Calculated properties

Zr3Cu4Al2 (space group C2/m) by HSE06 => calculated band gap 0.00 eV
trigonal SrFeRuO₆ (space group #149) by AM05 => largest spin moment on one atom 1.820 μB